Simulation summary

[hybrid DFT (HSE06)] LiUF4 (C2/c, #15): calculated band gap = 2.94 eV
[DFT (r2SCAN)] FePd8Pt2 (C2/m, #12): states at the Fermi level per eV per atom of its element (Fe 3d) = 0.39, states at the Fermi level per eV per atom of its element (Pd 4d) = 0.88, states at the Fermi level per eV per atom of its element (Pt 5d) = 1.21
[r2SCAN+U] CaCuGe2O6 (P2_1/c, #14): largest spin moment within a sphere = 0.72 μB, best other order less best altermagnet = -3.9 meV per magnetic atom
[r2SCAN+rVV10] La4SnBiTe2 (P2/m, #10): field gradient Vzz (Sn) = 1.73 ×10²¹ V/m², field gradient's asymmetry (Sn) = 0.18, field gradient Vzz (Bi) = 5.01 ×10²¹ V/m², field gradient's asymmetry (Bi) = 0.52, quadrupole coupling size (Bi) = 51.1 MHz, highest NQR line (Bi) = 8.33 MHz
[DFT (r2SCAN)] HfPdZn11 (C2/m, #12): shear modulus = 56.1 GPa, Young's modulus = 145 GPa, Poisson ratio = 0.29, density = 8.77 g/cm³, hydrostatic bulk modulus = 114 GPa, universal anisotropy index = 0.27
[DFT (r2SCAN)] CuMgF5 (Immm, #71): hole mass (along b) = 1.6 m_e, hole mass (along c) = 10 m_e, hole mass (along a) = 29 m_e
[r2SCAN shifted to the HSE06 gap] K2Sc2TiS6 (C2/m): calculated onset above band gap = 0.36 eV, onset of direct absorption at 10 per μm = 2.40 eV, direct absorption at 589 nm = 0.00 per μm, efficiency of an ideal solar cell 0.5 μm thick by direct absorption = 13.6 %
[DFT (r2SCAN)] BaCa2IrO5 (Immm, #71): quadrupole coupling size (Ca) = 1.25 MHz, highest NQR line (Ca) = 0.262 MHz
[DFT (r2SCAN)] Ta2RuAu (I4/mmm, #139): interband ε2 (0.5 eV) = 27, interband ε2 (0.75 eV) = 37, interband ε2 (1 eV) = 21, interband ε2 (1.25 eV) = 23, interband ε2 (1.5 eV) = 26, interband ε2 (2 eV) = 33
[r2SCAN+rVV10] FeGeAsO (P4/nmm, #129): states at the Fermi level = 0.25 per eV per atom
[DFT (r2SCAN)] TiNi2Ru (P4/mmm, #123): reflectance (450 nm) = 65 %, reflectance (550 nm) = 65 %, reflectance (633 nm) = 65 %, reflectance (650 nm) = 65 %
[r2SCAN+U] Cs3SrPu2Br9 (P-3m1, #164): energy above hull = 11 meV/atom, density = 4.44 g/cm³
[DFT (r2SCAN)] Ti5Co6Ni (Immm, #71): electrons per atom (filled shells, Ti 3d) = 3.0, band centre from the Fermi level (filled shells, Ti 3d) = -2.46 eV, electrons per atom (filled shells, Co 3d) = 7.8, band centre from the Fermi level (filled shells, Co 3d) = -2.56 eV, electrons per atom (filled shells, Ni 3d) = 8.7, band centre from the Fermi level (filled shells, Ni 3d) = -2.43 eV
[DFT (r2SCAN)] Na2HfSi2O7 (P-1, #2): elastic constant (C11) = 168 GPa, elastic constant (C12) = 52.5 GPa, elastic constant (C13) = 25.4 GPa, elastic constant (C22) = 134 GPa, elastic constant (C23) = 38.0 GPa, elastic constant (C33) = 166 GPa
[DFT (r2SCAN)] Y3NiPt2Zn3 (P-62m): absorption of a small sphere in water (400 to 700 nm) = 19 μm²/μm³, absorption of a small sphere in water (700 to 1350 nm) = 5.7 μm²/μm³
[r2SCAN shifted to the HSE06 gap] FeTeS (Pmn21): calculated onset above band gap = 1.00 eV, onset of direct absorption at 10 per μm = 2.19 eV, direct absorption at 589 nm = 0.36 per μm, efficiency of an ideal solar cell 0.5 μm thick by direct absorption = 9.2 %
[DFT (r2SCAN)] Ag2PHSe4 (P1, #1): distance to the next valence band = 0.46 eV
[r2SCAN+rVV10] FrAuSe2 (P4/mbm, #127): mean Bader charge (Fr) = 0.80 e, mean Bader charge (Au) = 0.11 e, mean Bader charge (Se) = -0.45 e
[DFT (r2SCAN)] BaPtCuGa5 (Imm2): nearest neighbours (Cu–Ga) = 2.32 Å, nearest neighbours (Pt–Ga) = 2.42 Å, nearest neighbours (Ba–Cu) = 3.38 Å
[DFT (r2SCAN)] BaPt2Sb2 (P4/nmm): resistivity times mean free path along worst axis = 52.5 ×10⁻¹⁶ Ω m²
[r2SCAN+rVV10] CsYCdBr6 (P312, #149): calculated least direct gap = 3.98 eV
[r2SCAN+U] ZnMn3O(PO4)3 (P2_1/m, #11): electrons per atom (filled shells, O 2p) = 5.1, band centre from the valence band top (filled shells, O 2p) = -4.07 eV
[r2SCAN+rVV10] Ba3SnAs3 (Pnma), 119Sn Mössbauer spectrum: isomer shift against CaSnO3 or SnO2 (Sn) = 2.20 mm/s, quadrupole splitting (Sn) = 0.77 mm/s, field gradient Vzz (Sn) = -9.12 ×10²¹ V/m², field gradient's asymmetry (Sn) = 0.33
[r2SCAN+U] Ni2F5 (C2/m): resistivity times mean free path along worst axis = 93.7 ×10⁻¹⁶ Ω m², spin polarisation of current = 100 %